{"formula": "tetragonal Ir1 Ni1 Ta1 Zn1(100) slab", "sg": "I-4m2, no. 119", "case": "7.8-Å-thick slab", "xc": "DFT-PBEsol", "surface energy [J/m²]": 2.6}
{"formula": "D022 WNi3(100) slab", "case": "7.1-Å-thick slab", "xc": "DFT-r2SCAN", "surface energy [J/m²]": 2.9}
{"formula": "monoclinic Hf1 Mo8 Nb2(110) slab", "sg": "C2/m, no. 12", "case": "9.3-Å-thick slab", "xc": "rev-vdW-DF2", "remark": "doubtful: it includes the strain energy of another functional's geometry", "surface energy [J/m²]": 3.4}
{"formula": "tetragonal Al1 Sb1(100) slab", "sg": "P42/mnm, no. 136", "case": "11.2-Å-thick slab", "xc": "DFT-HSE06", "remark": "doubtful: it includes the strain energy of another functional's geometry", "surface energy [J/m²]": 0.4}
{"formula": "Cu3Sn", "sg": "P63/mmc", "case": "(11-20) surface, 13.7 Å film", "xc": "DFT-HSE06", "remark": "doubtful: it includes the strain energy of another functional's geometry", "surface energy [J/m²]": 1.1}
{"formula": "tetragonal Al3 Fe4 Si1(110) slab", "sg": "P4/mmm, no. 123", "case": "9.9-Å-thick slab", "xc": "DFT (LDA)", "remark": "doubtful: it includes the strain energy of another functional's geometry", "surface energy [J/m²]": 2.7}
{"formula": "tetragonal Fe5 Ni1 Pd1 Pt3(110) slab", "sg": "P4mm, no. 99", "case": "7.5-Å-thick slab", "xc": "EAM (force field)", "surface energy [J/m²]": 2.3}
{"formula": "monoclinic Br1 F2 Na1 Sn1(010) slab", "sg": "P21/m, no. 11", "case": "4.0-Å-thick slab", "xc": "HSE12s", "remark": "doubtful: it includes the strain energy of another functional's geometry", "surface energy [J/m²]": 0.1}
{"formula": "tetragonal Ca1 Cu1 Ru1 Si2(100) slab", "sg": "I-4m2, no. 119", "case": "11.9-Å-thick slab", "xc": "DFT-r2SCAN", "surface energy [J/m²]": 1.5}
{"formula": "wolframite-type MgWO4", "sg": "P2/c", "case": "(001) surface, 4.9 Å film", "xc": "LAK", "remark": "doubtful: it includes the strain energy of another functional's geometry", "surface energy [J/m²]": 1.0}
{"formula": "cubic Ge1 Mn3(311) slab", "sg": "Pm-3m, no. 221", "case": "6.5-Å-thick slab", "xc": "DFT-r2SCAN", "remark": "doubtful", "surface energy [J/m²]": 1.5}
{"formula": "SnGe4S2Se3", "sg": "R3m", "case": "(11-20) surface, 5.9 Å film", "xc": "DFT (LDA)", "remark": "doubtful: it includes the strain energy of another functional's geometry", "surface energy [J/m²]": 0.5}
{"formula": "orthorhombic Li1 Rb2 S4 V1(010) slab", "sg": "Fddd, no. 70", "case": "16.3-Å-thick slab", "xc": "DFT-r2SCAN", "surface energy [J/m²]": 0.3}
{"formula": "tetragonal Mg1 Te2 Zn1(110) slab", "sg": "I-42d, no. 122", "case": "11.1-Å-thick slab", "xc": "DFT-r2SCAN", "surface energy [J/m²]": 0.3}
{"formula": "hexagonal NbSi2(0001) slab", "case": "6.6-Å-thick slab", "xc": "DFT (LDA)", "remark": "doubtful: it includes the strain energy of another functional's geometry", "surface energy [J/m²]": 2.6}
{"formula": "orthorhombic Au3 K1 Sn3(100) slab", "sg": "Pmmn, no. 59", "case": "4.7-Å-thick slab", "xc": "DFT-PBEsol", "surface energy [J/m²]": 0.5}
{"formula": "tetragonal In1 Ta3(110) slab", "sg": "P4/mmm, no. 123", "case": "9.6-Å-thick slab", "xc": "r²SCAN+D3(BJ)", "surface energy [J/m²]": 2.4}
{"formula": "cubic Cl6 Cs1 V1(110) slab", "sg": "F-43m, no. 216", "case": "7.1-Å-thick slab", "xc": "DFT (LDA)", "remark": "doubtful: it includes the strain energy of another functional's geometry", "surface energy [J/m²]": 0.1}
{"formula": "Zn4Al3", "sg": "P63/m", "case": "(0001) surface, 9.2 Å film", "xc": "DFT-r2SCAN", "surface energy [J/m²]": 0.6}
{"formula": "BaRh2Zn", "sg": "R-3m", "case": "(11-20) surface, 11.1 Å film", "xc": "r²SCAN+SOC", "remark": "doubtful: it includes the strain energy of another functional's geometry", "surface energy [J/m²]": 1.1}
{"formula": "tetragonal Ce2 Pb1 Pd2(100) slab", "sg": "P4/mbm, no. 127", "case": "3.9-Å-thick slab", "xc": "DFT-r2SCAN", "surface energy [J/m²]": 1.3}
{"formula": "CaPd4Bi2", "sg": "P42/mnm", "case": "(100) surface, 4.0 Å film", "xc": "DFT-PBEsol", "surface energy [J/m²]": 1.1}
{"formula": "trigonal Ca3 Cu4 Sr1(11-20) slab", "sg": "P3m1, no. 156", "case": "6.2-Å-thick slab", "xc": "DFT-PBEsol", "surface energy [J/m²]": 0.8}
{"formula": "trigonal C1 Ta2(10-10) slab", "sg": "P-31m, no. 162", "case": "7.8-Å-thick slab", "xc": "DFT-PBEsol", "surface energy [J/m²]": 3.6}
{"formula": "tetragonal Mg1 Pd5 Zn2(100) slab", "sg": "I4/mmm, no. 139", "case": "8.2-Å-thick slab", "xc": "DFT-HSE06", "remark": "doubtful: it includes the strain energy of another functional's geometry", "surface energy [J/m²]": 1.4}
{"formula": "rhombohedral As1 Ba2 Ga1 Pd6(11-20) slab", "sg": "R-3m, no. 166", "case": "9.9-Å-thick slab", "xc": "DFT-HSE06", "remark": "doubtful: it includes the strain energy of another functional's geometry", "surface energy [J/m²]": 0.9}
{"formula": "tetragonal Ag5 Pt1(110) slab", "sg": "P4/mmm, no. 123", "case": "6.0-Å-thick slab", "xc": "DFT-HSE06", "remark": "doubtful: it includes the strain energy of another functional's geometry", "surface energy [J/m²]": 1.0}
{"formula": "ScCoNiGe2", "sg": "I-4m2", "case": "(100) surface, 3.8 Å film", "xc": "HSEsol", "remark": "doubtful: it includes the strain energy of another functional's geometry", "surface energy [J/m²]": 1.7}
{"formula": "monoclinic H1 Na2 P1 Zn1(100) slab", "sg": "P21/m, no. 11", "case": "17.9-Å-thick slab", "xc": "DFT-PBEsol", "surface energy [J/m²]": 0.3}
{"formula": "Ti2NbSi6", "sg": "C222", "case": "(001) surface, 13.1 Å film", "xc": "DFT (LDA)", "remark": "doubtful: it includes the strain energy of another functional's geometry", "surface energy [J/m²]": 2.3}
{"formula": "PtPS", "sg": "P213", "case": "(001) surface, 11.6 Å film", "xc": "DFT-PBEsol", "surface energy [J/m²]": 0.4}
{"formula": "Mg2ScSn3", "sg": "Cmmm", "case": "(010) surface, 21.4 Å film", "xc": "r²SCAN+D3(BJ)-ATM", "surface energy [J/m²]": 0.6}